{"formula": "amorphous InGaZnO4 of low density (5.53 g/cm³)", "case": "In atom (neighbours O at 2.07, 2.11, 2.12, 2.18 and 2.24 Å; H at 2.43 Å; nearest metal Zn at 3.05 Å; 2.43 Å from the defect) at interstitial H (charge 0; as H on metal; nearest metals Zn at 1.8 Å, In at 2.4 Å, Zn at 2.5 Å, In at 2.9 Å and Ga at 3.2 Å)", "xc": "LAK on r²SCAN geometries", "remark": "a learned potential made the glass; this form is never the stable one in HSE06", "local s spin magnetization inside the PAW sphere [electrons]": -0.004, "p-orbital spin population in the atom's PAW sphere [electrons]": -0.004, "d component of the site-projected spin magnetisation (PAW sphere) [electrons]": 0.002}